First-principles data

1. gaseous Pt(CO)3(SMe2)⁺, doublet, cation of: tricarbonyl(dimethyl sulfide)platinum: ωB97X-D3(BJ) shortest centre–ligand Pt–C bond distance 1.982 Å, maximum centre-to-ligand Pt–C distance 2.005 Å, Pt–S distance 2.418 Å, smallest angle between two Pt–C bonds at the same Pt atom 96 deg, widest angle at platinum between two Pt–C bonds 153 deg, smallest C–Pt–S bond angle 89 deg